Calculated properties

* HfZrZn4 (Immm, no. 71): PBEsol lowest optical phonon at the zone centre (negative if imaginary) 17.31 cm⁻¹
* TaW4Mo5 (P4/mmm): PET-MAD-S 1.6 (machine-learned potential) lowest optical phonon at the zone centre (negative if imaginary) 52.27 cm⁻¹
* Mg2InN (P63/mmc, no. 194): PBEsol lowest optical phonon at the zone centre (negative if imaginary) 25.29 cm⁻¹
* KSnFBr2 (P21/m, no. 11): PET-MAD-S 1.6+D3(BJ) (machine-learned potential) lowest optical phonon at the zone centre (negative if imaginary) 26.31 cm⁻¹
* TaWMo2 (Immm): PBEsol lowest optical phonon at the zone centre (negative if imaginary) 171.8 cm⁻¹
* Zn6Se5Te (P31m): Stillinger-Weber (force field) lowest optical phonon at the zone centre (negative if imaginary) 79.81 cm⁻¹
* Zn2GaNO2 (Cmc21): PBEsol lowest optical phonon at the zone centre (negative if imaginary) 102.4 cm⁻¹
* Fe2Ni5 (R-3m): MACE-MPA-0 (machine-learned potential) lowest optical phonon at the zone centre (negative if imaginary) 58.67 cm⁻¹
* Y3MnAl3Si2 (P-62m, no. 189): PET-OMat-S (machine-learned potential) (remark: not the ground state) lowest optical phonon at the zone centre (negative if imaginary) 127.6 cm⁻¹
* WRu2Al (P4/mmm): PET-OMat-S (machine-learned potential) lowest optical phonon at the zone centre (negative if imaginary) 164.1 cm⁻¹
* VMn2Zn (P4/mmm, no. 123): SevenNet-l3i5 (machine-learned potential) (remark: doubtful: it relaxed to a cell whose proportions differ from the given one's by over 8%) lowest optical phonon at the zone centre (negative if imaginary) 146.6 cm⁻¹
* HfRuSi (Pnma): PBEsol lowest optical phonon at the zone centre (negative if imaginary) 89.70 cm⁻¹